Simulation summary

crystal  space group  case  functional  theoretical band gap [eV]
ZrO2  -  (001) film, about 8 Å thick  WC  3.8
rhombohedral NbRbCl6  No. 148  -  MS0  2.7
orthorhombic Ag2GeS2Te  No. 44  (100) face, 6.2 Å film  HSE  1.5
tetragonal MgSr4Ba5  No. 123  (101) face, 17.2 Å film  GGA-PBEsol  0.0
tetragonal VTiGe  No. 139  (001) face, 20.8 Å film  HSE  0.0
MgLiCuSiSTe3  P1  -  HSE  2.0
SnGe4Te5  Cm  (010) surface, 6.3 Å film  HSE06@PBE  0.6
tetragonal PdLa2O2  No. 139  (100) face, 3.9 Å film  HSE  1.7
orthorhombic ordered In0.8Ga0.2P0.6As0.4  No. 44  (100) face, 4.1 Å film  HSE  2.4
orthorhombic AlAu5Pd6  No. 71  (001) face, 18.7 Å film  HSE  0.0
MgCd2SSe2  Cmc21  (100) surface, 6.3 Å film  HSE  3.1
Hf4GaGeC2  P-6m2  -  HSE  0.0